Computed values

formula & case & theory & remark & segregation energy relative to a substitutional site in bulk Cu (negative = favorable segregation) [eV] \\
\hline
S-doped Σ11 (332)[1-10] symmetric tilt grain boundary in fcc Cu & replacing the least crowded copper atom, one solute atom for every 1.20 nm² & r²SCAN & this method missed its lab check & -0.54 \\